At the isotropic Eliashberg theory in r2SCAN level, Ca1 Cu1 Ga4 (Cmcm) shows a T_c (isotropic Migdal–Eliashberg) of 1.6 K. At the isotropic Eliashberg theory in r2SCAN level, S2 Se2 Y3 (C2/m) shows a T_c (isotropic Migdal–Eliashberg) of 0.0 K. According to isotropic Eliashberg theory in PBEsol, In3 S2 Se2 (C2/m) has a T_c (isotropic Migdal–Eliashberg) of 0.6 K. At the isotropic Eliashberg theory in r2SCAN level, Sc2Ti2N3 (R-3m) (spin-orbit: if heavy) shows a T_c (isotropic Migdal–Eliashberg) of 0.2 K. According to isotropic Eliashberg theory in PBEsol, Cu1 Pd2 Si4 (R-3m) has a T_c (isotropic Migdal–Eliashberg) of 5.8 K. According to isotropic Eliashberg theory in r2SCAN, Ge2 I3 La4 (P-3m1) has a T_c (isotropic Migdal–Eliashberg) of 0.0 K. At the isotropic Eliashberg theory in r2SCAN level, Ga1 Rh1 Y1 (Pnma) shows a T_c (isotropic Migdal–Eliashberg) of 1.6 K. According to isotropic Eliashberg theory in r2SCAN, C5 Ta2 Zr4 (C2/m) has a T_c (isotropic Migdal–Eliashberg) of 0.1 K. At the isotropic Eliashberg theory in r2SCAN level, Ga5 Ti4 (I4/mmm) shows a T_c (isotropic Migdal–Eliashberg) of 1.6 K. At the isotropic Eliashberg theory in PBEsol level, Dy1 Ge1 Ir1 (Pnma) shows a T_c (isotropic Migdal–Eliashberg) of 0.0 K. At the isotropic Eliashberg theory in PBEsol level, Zr2TiN3 (Immm) shows a T_c (isotropic Migdal–Eliashberg) of 11.2 K. According to isotropic Eliashberg theory in r2SCAN, N2 Si1 Ti3 (P6_3/mmc) has a T_c (isotropic Migdal–Eliashberg) of 3.0 K. According to isotropic Eliashberg theory in r2SCAN, Cu3 La2 Pd1 (Imm2) (spin-orbit: if heavy) has a T_c (isotropic Migdal–Eliashberg) of 1.5 K. At the isotropic Eliashberg theory in r2SCAN level, Al6 Ca2 Zn3 (P-62m) shows a T_c (isotropic Migdal–Eliashberg) of 0.0 K. According to isotropic Eliashberg theory in r2SCAN, Mg1 N5 Zr4 (I4/m) has a T_c (isotropic Migdal–Eliashberg) of 2.7 K. According to isotropic Eliashberg theory in r2SCAN, YPd2Al3 (P6/mmm) has a T_c (isotropic Migdal–Eliashberg) of 0.4 K. According to isotropic Eliashberg theory in r2SCAN, CsCl-type YAg has a T_c (isotropic Migdal–Eliashberg) of 0.0 K. In the lab, it shows a superconducting temperature of 0.33 K (B2 (CsCl type)). According to isotropic Eliashberg theory in r2SCAN, La3OsSi2 (Pnma) has a T_c (isotropic Migdal–Eliashberg) of 10.5 K. According to isotropic Eliashberg theory in r2SCAN, C4 Nb1 Ti3 (Cmmm) has a T_c (isotropic Migdal–Eliashberg) of 0.9 K. At the isotropic Eliashberg theory in r2SCAN level, Ca3 In4 La1 (R-3m) shows a T_c (isotropic Migdal–Eliashberg) of 0.7 K. According to isotropic Eliashberg theory in r2SCAN, N4 Sc5 (R-3m) has a T_c (isotropic Migdal–Eliashberg) of 0.0 K. According to isotropic Eliashberg theory in PBEsol, Ba3Pd6In5 (Immm) has a T_c (isotropic Migdal–Eliashberg) of 0.4 K. According to isotropic Eliashberg theory in PBEsol, Hg1 Te2 Y3 (Immm) has a T_c (isotropic Migdal–Eliashberg) of 0.0 K. According to isotropic Eliashberg theory in r2SCAN, Ni4 Si4 Tb3 (Immm) has a T_c (isotropic Migdal–Eliashberg) of 2.0 K.